Calculated properties

- Zr2Au4Cd3 (P-3m1): HSE average DOS within approximately ±0.2 eV of the Fermi level 0.341 states/eV per atom